- K4CaUSi4O14 (P-4n2): r2SCAN distance to the next valence band 0.00 eV
- PuHgLiO5 (C2/c): r²SCAN shifted to the HSE06 gap refractive index at long wavelengths 2.23, electronic permittivity 4.98, refractive index at 589 nm 2.41, birefringence at long wavelengths 0.129, birefringence at 589 nm 0.230, onset of direct absorption at 1 per μm 2.78 eV
- SnZrSc2C (P4/mmm): r2SCAN resistivity times mean free path along worst axis 18.0 ×10⁻¹⁶ Ω m²
- AcSrRbCl6 (P-31c): r²SCAN+rVV10 field gradient Vzz (Rb) 1.73 ×10²¹ V/m², field gradient's asymmetry (Rb) 0.00, quadrupole coupling size (Rb) 5.60 MHz, highest NQR line (Rb) 2.80 MHz, field gradient Vzz (Sr) 1.95 ×10²¹ V/m², field gradient's asymmetry (Sr) 0.00
- Al2GaCu2Sr (Cmcm): r2SCAN volume 18 Å³/atom
- KZnPdCl6 (C2): HSE06 sizes of the largest moments within atomic spheres (Pd) 0.56 μB, sizes of the largest moments within atomic spheres (Cl) 0.13 μB
- C15H9Cl2NO3 (P-1): r²SCAN+rVV10 electrons per atom (filled shells, C 2p) 2.7, band centre from the valence band top (filled shells, C 2p) -4.88 eV, electrons per atom (filled shells, H 1s) 0.7, band centre from the valence band top (filled shells, H 1s) -5.82 eV, electrons per atom (filled shells, O 2p) 4.4, band centre from the valence band top (filled shells, O 2p) -3.40 eV
- TiCr2K2S6 (C2/m): r2SCAN mean spins with what they induce (Cr) 3 μB
- ScCsP2Se4S3 (C2): r²SCAN+rVV10 volume 28 Å³/atom
- AuPd5Te (P4/mmm): r2SCAN nearest neighbours (Pd–Te) 2.65 Å, nearest neighbours (Pd–Au) 2.83 Å, nearest neighbours (Pd–Pd) 2.83 Å
- MnGaAm2O6 (P21/c): r²SCAN+U electrons per atom (filled shells, Am 6d) 1.1, band centre from the valence band top (filled shells, Am 6d) -4.77 eV, electrons per atom (filled shells, Am 5f) 6.2, band centre from the valence band top (filled shells, Am 5f) -0.90 eV, electrons per atom (filled shells, O 2p) 4.9, band centre from the valence band top (filled shells, O 2p) -4.20 eV
- Cr2VC (Cmcm): r2SCAN quadrupole coupling size (Cr) 6.10 MHz, highest NQR line (Cr) 3.35 MHz, field gradient Vzz (C) 0.71 ×10²¹ V/m², field gradient's asymmetry (C) 0.37
- Zn6MgY2 (P-3m1): r2SCAN formation energy -0.3 eV/atom
- CoTm2BaO5 (Pnma): r²SCAN+U electrons per atom (filled shells, O 2p) 5.1, band centre from the valence band top (filled shells, O 2p) -2.54 eV
- La5C2Br9 (Pnma): r²SCAN+SOC r2SCAN gap with the coupling 1.97 eV
- NpCs5O5 (C2/m): r²SCAN+U states at the Fermi level per eV per atom of its element (Np 6d) 0.00, states at the Fermi level per eV per atom of its element (Np 5f) 0.004, states at the Fermi level per eV per atom of its element (O 2p) 0.003
- AlYbO3 perovskite: r²SCAN shifted to the HSE06 gap refractive index at 589 nm (along a) 1.87, refractive index at 589 nm (along b) 1.88, refractive index at 589 nm (along c) 1.89
- GaNi2Te3 (P-3m1): r²SCAN+rVV10 interband ε2 (0.5 eV) 59, interband ε2 (0.75 eV) 43, interband ε2 (1 eV) 50, interband ε2 (1.25 eV) 47, interband ε2 (1.5 eV) 35, interband ε2 (2 eV) 21
- Ti2Se2S (R-3m): r²SCAN+rVV10 mean interband ε2 from 800 to 2500 nm 18
- Cu2Pd5Ti (I4/mmm): r2SCAN wavelength (dip in reflectance) 490 nm, reflectance (dip in reflectance) 64 %
- PdMo5Nb6 (Immm): r2SCAN interband ε2 (0.5 eV) 135, interband ε2 (0.75 eV) 85, interband ε2 (1 eV) 60, interband ε2 (1.25 eV) 54, interband ε2 (1.5 eV) 47, interband ε2 (2 eV) 32
- OsLi2CsBr8 (P-1), 189Os Mössbauer spectrum: r²SCAN+rVV10 isomer shift against a source of ¹⁸⁹Ir (Os) 0.42 mm/s
- Ga12InZn6 (R-3m): r2SCAN quadrupole coupling size (In) 238 MHz, highest NQR line (In) 39.6 MHz
- Zn3Pt4Nb (P4/mmm): r2SCAN colour CIELAB (L*) 82, colour CIELAB (a*) -1, colour CIELAB (b*) 6, colour CIELAB (C*) 6